First-principles data

Formula	Space group	System	Method	Remark	Result
Cd2SSe	R3m	(11-20) facet, 4.3 Å film	HSE06@PBE	-	CBM depth below vacuum 3.69 eV
NbSi3C4	P3m1	P(Si) (site 2 of 3), 1 in 12	DFT-r2SCAN	doubtful: the average over energy may be far from the value at the Fermi level itself, and can even change the other way	D(E) averaged from about 0.4 eV below to about 0.4 eV above EF 0.239 states/eV per atom
Mo2SSeTe2	P3m1	neutral Cu(i), 24-atom cell	PBE+D3(BJ)	-	theoretical energy gap between occupied and unoccupied states 0.000 eV
LiCa2Mg	Fm-3m	(110) facet, 8.4 Å film	DFT-PBE	-	surface energy σ 0.51 J/m^2
anatase-type IrO2	-	(001) facet, 12.1 Å film	MACE-MPA-0 (machine-learned potential)	-	surface energy σ 1.34 J/m^2
Tl4GeSnF12	P-3m1	neutral Cu(i), 36-atom cell, from the pure elements	DFT-PBE	doubtful: it includes the strain energy of another functional's geometry	formation energy 4.10 eV
PtNi3Al4	P4/mmm	-	DFT (LDA)	doubtful: it includes the strain energy of another functional's geometry	heat of formation -0.77 eV/atom
tetragonal InTe	I4/mcm	Al(In) (4-fold site), 1 in 16	DFT-PBE	-	cell parameter a 8.617 angstrom; c-axis lattice parameter 7.176 angstrom; mean distance between the dopant and its 4 nearest neighbours 2.682 angstrom; relative change in volume per atom -0.622 %